DFT results

adsorbed O atom on Ru(0001) in the presence of preadsorbed ethylcyclopentadienyl (1.3 nm⁻²), 1.59 nm² surface supercell by rev-vdW-DF2 → shortest interfacial O–Ru bond, adsorbate O to surface Ru 1.99 Å